When a cadmium-on-magnesium substitution (CdMg) in hexagonal AlZnMg [P-62m] (doped with 11.1% cadmium) is calculated with DFT (PBEsol), the D(E) averaged from about 0.4 eV below to about 0.4 eV above EF is 0.339 states/eV per atom.

We ran HSE06 hybrid DFT on Sn substituting for Sb in Hf3Sb [P1] (1 in 8) and found that its D(E) averaged from about 0.4 eV below to about 0.4 eV above EF is 0.474 states/eV per atom.

We ran r²SCAN+SOC on tetragonal ZnPtRhNb [I-4m2] and found that its D(E) averaged from about 0.4 eV below to about 0.4 eV above EF is 0.442 states/eV per atom.

When a tungsten-on-iridium substitution (WIr) (site 1 of 2) in orthorhombic IrTa [Pmma] (doped with 16.7% tungsten) is calculated with r²SCAN+rVV10, the D(E) averaged from about 0.4 eV below to about 0.4 eV above EF is 0.681 states/eV per atom.

We ran HSE06 hybrid DFT on In substituting for Si in Y2Cu3Si [Pmm2] (1 in 4) and found that its D(E) averaged from about 0.4 eV below to about 0.4 eV above EF is 0.445 states/eV per atom.

When a neutral vacant cobalt site (VCo) (site 4 of 4) in rhombohedral CuCo8Hf3 [R3m] (supercell of 36 atoms) is calculated with DFT (PBEsol), the D(E) averaged from about 0.4 eV below to about 0.4 eV above EF is 1.229 states/eV per atom, the spin polarisation of the electronic states near the Fermi level is -33.61 %, the total spin magnetic moment of the cell is 16.02 μ_B and the max. atomic spin moment ms is 0.977 μ_B.

We ran r2SCAN meta-GGA on tetragonal Ga4Zn3Ba [P4/mmm] (remark: doubtful) and found that its D(E) averaged from about 0.4 eV below to about 0.4 eV above EF is 0.350 states/eV per atom.

When Zn substituting for Pt in Pt4Ag5 [I4/mmm] (1 in 12) is calculated with HISS, the D(E) averaged from about 0.4 eV below to about 0.4 eV above EF is 0.309 states/eV per atom.

We ran HISS on Fe6AlGe [P-6m2] and found that its D(E) averaged from about 0.4 eV below to about 0.4 eV above EF is 0.302 states/eV per atom, its spin polarisation of the electronic states near the Fermi level is -24.06 % and its max. atomic spin moment ms is 3.050 μ_B.

When rhombohedral La8As3Se5 [R-3m] is calculated with optB88-vdW, the D(E) averaged from about 0.4 eV below to about 0.4 eV above EF is 0.526 states/eV per atom.

When Cd substituting for Al in Ni7Al [Fm-3m] (1 in 4) is calculated with r2SCAN meta-GGA, the D(E) averaged from about 0.4 eV below to about 0.4 eV above EF is 0.995 states/eV per atom, the spin polarisation of the electronic states near the Fermi level is -62.77 %, the total spin magnetic moment of the cell is 15.66 μ_B and the max. atomic spin moment ms is 0.805 μ_B.

When a neutral oxygen interstitial (O_i) in trigonal Hf5Si4 [P-31m] (supercell of 54 atoms) is calculated with rMS-RPBEl, the D(E) averaged from about 0.4 eV below to about 0.4 eV above EF is 0.431 states/eV per atom.

When neutral germanium on the silicon site (GeSi) in orthorhombic Ni4Sc3Ge2Si2 [Immm] (supercell of 33 atoms) is calculated with r²SCAN+rVV10, the D(E) averaged from about 0.4 eV below to about 0.4 eV above EF is 0.474 states/eV per atom.

We ran r2SCAN meta-GGA on Hf5Te8 [C2/m] and found that its D(E) averaged from about 0.4 eV below to about 0.4 eV above EF is 0.449 states/eV per atom.

We ran DFT (PBEsol) on rhombohedral GaY8Ge3Te4 [R-3m] and found that its D(E) averaged from about 0.4 eV below to about 0.4 eV above EF is 0.433 states/eV per atom.

We ran r²SCAN+SOC on W substituting for Zr (site 1 of 3) in Zr5Ti3N8 [P4/mmm] (20% W) and found that its D(E) averaged from about 0.4 eV below to about 0.4 eV above EF is 0.396 states/eV per atom.